r2SCAN predicts that TlCdAs3O6 (space group R3, No. 146) (remark: doubtful) has a hole mass (harmonic mean over directions) of 1.221 m_e. r2SCAN predicts that Na2ScGaS4 (space group I-4) (remark: doubtful) has a hole mass (harmonic mean over directions) of 3.020 m_e. HSE06 predicts that CsRbI2Se6 (space group Pm, No. 6) (remark: doubtful) has a hole mass (harmonic mean over directions) of 1.160 m_e. revTPSS gives FeRuTiGe (space group F-43m, No. 216) (remark: doubtful: the gap is so narrow that the bands may be inverted) a hole mass (harmonic mean over directions) of 0.221 m_e. r2SCAN predicts that Ga5P2As3 (space group C2, No. 5) has a hole mass (harmonic mean over directions) of 0.168 m_e. r2SCAN+D3(BJ) gives Al2TeSBr2 (space group P-1) a hole mass (harmonic mean over directions) of 1.245 m_e and a highest zone-centre vibration of the computed cell of 490.3 cm⁻¹. HSE06 predicts that GaIn5NP4As (space group R3, No. 146) has a hole mass (harmonic mean over directions) of 0.195 m_e and an energy of mixing from In6NP4As and Ga6NP4As in the R3 structure of -15.99 meV/atom. vdW-DF2 gives HgCs2Se (space group Fm-3m, No. 225) (remark: doubtful) a hole mass (harmonic mean over directions) of 1.325 m_e. HISS predicts that BaSb2O6 (barium metaantimonate) (space group C2/m, No. 12) (remark: doubtful) has a hole mass (harmonic mean over directions) of 2.702 m_e. PBEsol+SOC gives cubic rubidium hexabromotellurate(IV) a hole mass (harmonic mean over directions) of 1.760 m_e. rSCAN gives SrBaSTe (space group R3m, No. 160) a hole mass (harmonic mean over directions) of 0.507 m_e. LDA gives MgHg2Te3 (space group Cmc21) a hole mass (harmonic mean over directions) of 0.094 m_e. AM05 gives MgHgSi2P4 (space group I-4) a hole mass (harmonic mean over directions) of 0.348 m_e. r2SCAN-L gives VLiNaKSe4 (space group I-4, No. 82) a hole mass (harmonic mean over directions) of 0.984 m_e. PBEsol gives CdSrOTe (space group Cmc21, No. 36) a hole mass (harmonic mean over directions) of 0.326 m_e, a shear modulus (Hill average) of 17.60 GPa, a Young's modulus (Hill average) of 46.67 GPa, a highest zone-centre vibration of the computed cell of 436.9 cm⁻¹, a Poisson's ratio (Hill average) of 0.326 and a longitudinal speed of sound in a polycrystal of 3.502 km/s. N12 predicts that SnZn2Te4 (space group I-4, No. 82) has a hole mass (harmonic mean over directions) of 0.168 m_e. r2SCAN predicts that AlYTe3 (space group P21/m, No. 11) (remark: doubtful) has a hole mass (harmonic mean over directions) of 0.531 m_e. OFR2 predicts that Zr3SrBa2O9 (space group P3m1, No. 156) (remark: doubtful) has a hole mass (harmonic mean over directions) of 1.256 m_e. r2SCAN+D3(BJ)-ATM predicts that CSbO3 (space group R-3m, No. 166) (remark: doubtful) has a hole mass (harmonic mean over directions) of 1.009 m_e. PBEsol gives Zn6MgSe6Te (space group R3m, No. 160) (remark: doubtful: the gap is so narrow that the bands may be inverted) a hole mass (harmonic mean over directions) of 0.364 m_e. PBEsol gives ZnHgMg2Te4 (space group P3m1, No. 156) a hole mass (harmonic mean over directions) of 0.183 m_e, a shear modulus (Hill average) of 13.80 GPa, a Young's modulus (Hill average) of 37.14 GPa, an elastic constant C11 of 59.53 GPa and an elastic constant C12 of 31.58 GPa. r2SCAN predicts that BaCdH2O2At2 (space group Cm) (remark: doubtful) has a hole mass (harmonic mean over directions) of 1.180 m_e. r2SCAN predicts that In3Sc2YTeS5 (space group Cm, No. 8) has a hole mass (harmonic mean over directions) of 0.599 m_e and a highest zone-centre vibration of the computed cell of 306.6 cm⁻¹. r2SCAN gives MgCu2SiSSe3 (space group Cm) a hole mass (harmonic mean over directions) of 0.517 m_e. PBEsol predicts that ZnMg3Cd2S6 (space group P1, No. 1) has a hole mass (harmonic mean over directions) of 0.549 m_e, a shear modulus (Hill average) of 19.72 GPa, a Young's modulus (Hill average) of 53.46 GPa, a Poisson's ratio (Hill average) of 0.355 and a longitudinal speed of sound in a polycrystal of 5.087 km/s. mBJ gives SnGa4As2Se (space group I-42m, No. 121) (remark: doubtful) a hole mass (harmonic mean over directions) of 0.211 m_e. PBEsol gives Sc3Al3P2O6 (space group C2/m) a hole mass (harmonic mean over directions) of 0.480 m_e, a shear modulus (Hill average) of 56.90 GPa, a Young's modulus (Hill average) of 148.8 GPa, a highest zone-centre vibration of the computed cell of 623.3 cm⁻¹, a Poisson's ratio (Hill average) of 0.308 and a longitudinal speed of sound in a polycrystal of 7.629 km/s. r2SCAN+D3(BJ) predicts that Pd2SrRaO6 (space group P3m1, No. 156) (remark: doubtful) has a hole mass (harmonic mean over directions) of 2.933 m_e. PBEsol gives Ti2Pt2GePb (space group R3m, No. 160) a hole mass (harmonic mean over directions) of 0.664 m_e, a shear modulus (Hill average) of 54.81 GPa, a Young's modulus (Hill average) of 146.4 GPa, an elastic constant C11 of 229.5 GPa and an elastic constant C12 of 112.2 GPa. r2SCAN gives Na2LiAgBe4Sb4 (space group C2/m) (remark: doubtful: this method may have relaxed the cell to another structure than the given one) a hole mass (harmonic mean over directions) of 0.372 m_e, a shear modulus (Hill average) of 23.53 GPa, a Young's modulus (Hill average) of 59.05 GPa and a highest zone-centre vibration of the computed cell of 554.2 cm⁻¹. PBEsol gives Ca4PAsI2 (space group P2/m, No. 10) a hole mass (harmonic mean over directions) of 0.603 m_e, a shear modulus (Hill average) of 22.15 GPa, a Young's modulus (Hill average) of 54.97 GPa, a Poisson's ratio (Hill average) of 0.241, a longitudinal speed of sound in a polycrystal of 4.186 km/s and a transverse speed of sound in a polycrystal of 2.447 km/s. vdW-DF gives CsLiZn2P2 (space group P-3m1) a hole mass (harmonic mean over directions) of 0.250 m_e.